Calculated properties

Ba3YRh2O9 (P-3m1) / r²SCAN / magnetic moment 0.20 μ_B/atom
Na2PaNpO6 (P21/c) / r²SCAN / magnetic moment 0.20 μ_B/atom
Sc3CoRuGa4 (P-6) / r²SCAN / magnetic moment 0.00 μ_B/atom
Ba4AcIr3O12 (C2/m) / r²SCAN / magnetic moment 0.00 μ_B/atom